{"compound": "low quartz (SiO2)", "system": "O vacancy neighboring a C dopant on a Si site, charge -1, spin 1/2, about C1 symmetry, nucleus: O with 2 Si at 1.60 to 1.62 Å, 2.81 Å from the atom with the most spin", "method": "HSE", "principal ¹⁷O hyperfine value (smallest in size) [MHz]": -7.66, "principal ¹⁷O hyperfine value (middle in size) [MHz]": -7.84, "principal ¹⁷O hyperfine value (largest in size) [MHz]": -17.1, "core-polarization part of the isotropic ¹⁷O hyperfine coupling [MHz]": 2.06}
{"compound": "underdense amorphous InGaZnO4 of density 5.24 g/cm³", "system": "O atom (bonded to 1 Ga and 3 Zn; to 1 Ga and 2 Zn without the defect; 2.87 Å from the defect) at an O vacancy holding one H (charge +1; as H on metal; the missing O was bonded to 1 In, 2 Ga and 1 Zn; nearest metals Ga at 2.0 Å, Ga at 2.0 Å, Zn at 2.1 Å, In at 2.4 Å and Zn at 3.7 Å)", "method": "LAK on r2SCAN geometries", "remark": "such values missed their lab check; a learned potential made the glass; the structure isn't a minimum in HSE06", "quadrupole coupling C_Q of ¹⁷O [MHz]": -2.36}